DFT results

compound & case & theory & remark & result \\
\hline
clean (100)-oriented TiN surface & tricarbonyl(trimethylenemethane)ruthenium adsorbed on a full inhibitor layer of methanesulfonic acid (bound by MeSO3H → CH3SO3* + ½ H2; 5.6 per nm²), less one molecule per cell,, 1.78 nm² supercell & r²SCAN+rVV10 & its electronic state is in doubt & shortest H–O distance between the molecule and an inhibitor (H in the molecule, O in the inhibitor) 2.19 Å; vertical position of the precursor's Ru atom relative to the topmost non-hydrogen atom of the unperturbed layer, positive above 2.1 Å; net Bader charge on the adsorbed molecule 0.00 e \\
amorphous SiO2 with 4.1 OH per nm² & bis(cyclopentadienyl)dihydridomolybdenum adsorbed on a full inhibitor layer of acetic acid (bound by AcOH + OH* → C2H3O2* + H2O; 3.4 per nm²), 1.45 nm² cell & r²SCAN+rVV10 & one patch of a glass that a learned potential made; the slab has a lower form & shortest H–O distance between the molecule and an inhibitor (H in the molecule, O in the inhibitor) 2.52 Å; vertical position of the precursor's Mo atom relative to the topmost non-hydrogen atom of the unperturbed layer, positive above 0.7 Å; net Bader charge on the adsorbed molecule 0.02 e \\
clean Ru(0001) & bis(ethylcyclopentadienyl)ruthenium adsorbed on a full inhibitor layer of acetone (bound by acetone → C3H5O* + ½ H2; 4.4 per nm²), 1.57 nm² supercell & r²SCAN+rVV10 & - & shortest H–O distance between the molecule and an inhibitor (H in the molecule, O in the inhibitor) 2.44 Å; vertical position of the precursor's Ru atom relative to the topmost non-hydrogen atom of the unperturbed layer, positive above 1.7 Å; net Bader charge on the adsorbed molecule 0.00 e \\
a-Al2O3 (7.2 OH/nm²) & bis(acetylacetonato)dioxomolybdenum adsorbed on a full inhibitor layer of acetic acid (bound by AcOH + OH* → C2H3O2* + H2O; 5.4 per nm²), 1.11 nm² supercell & r²SCAN+rVV10 & crowded by its periodic images; one patch of a glass that a learned potential made; the reference layer relaxed to a lower form; the slab has a lower form & shortest H–O distance between the molecule and an inhibitor (H in the molecule, O in the inhibitor) 2.21 Å; vertical position of the precursor's Mo atom relative to the topmost non-hydrogen atom of the unperturbed layer, positive above 1.8 Å; net Bader charge on the adsorbed molecule -0.01 e \\